First-principles data

At the PET-OMat-S (machine-learned potential) level, Y₄AsP₂Se (space group No. 10) ((001)-plane biaxial strain: -1.5%) shows a volume of 23.1 Å³/atom.

At the hybrid DFT (HSE06) level, monoclinic Ga₂O₃ ((001)-plane biaxial strain: +1%) shows a computed smallest direct gap of 4.059 eV. Measurements on unstrained Ga2O3 (β, C2/m) find a smallest direct gap of 4.9 eV (ARPES).